DFT results

Formula; Case; Functional; Remark; Relative energy of the parent bulk polymorph, referenced to bulk monoclinic P21/c [meV per cation]
a free-standing (001) film of 4 cation layers cut from polar orthorhombic (Pca21) Hf0.5Zr0.5O2; polar axis c, Hf and Zr in alternate planes, with 2 × (O replaced by 2 F) on each face per 26 Å² cell, faces named by its polarization as cut; r2SCAN+rVV10; not checked against measurements; 39.3
freestanding (100)-oriented HfO2 thin film 4 cation layers thick, cut from the ferroelectric orthorhombic Pca2_1 phase; polar c axis, optimized in-plane lattice constants, as-cut surface areas used, unpassivated; r2SCAN on r2SCAN+rVV10 geometries; not checked against measurements; 61.7
a free-standing (010) film of 5 cation layers cut from non-polar orthorhombic (Pbcn) ZrO2; indexed on a 5.0 × 5.6 × 5.2 Å cell, bare; HSE06 on r2SCAN+rVV10 geometries; not checked against measurements; 112.1